Simulation summary

## CsNaMnH6 (space group No. 216)
PBEsol results
electron effective mass: 2.69 m0